We ran HSE06 on ZrPbO3 (R-3, No. 148) and found that its calculated least direct gap is 4.64 eV, its calculated band gap with spin-orbit coupling is 3.63 eV and its calculated least direct gap with spin-orbit coupling is 3.96 eV.
When Fe8Mn3ZnO16 (R3m, No. 160) is calculated with r2SCAN+U, the bulk modulus is 175 GPa.